DFT results

Within HISS, a V_O centre in the near-interface region of the SiO$_{2}$/4H-SiC(11$\bar{2}$0) system (2-coordinated site (all Si) in amorphous SiO$_{2}$, 4.9 Å away from interface 1) (remark: one site in one model; a metastable level in HSE06; the same calculation in HSE06 missed its lab check) is found to have a (+1/0) charge transition level above the VBM of 4H-SiC of 1.15 eV.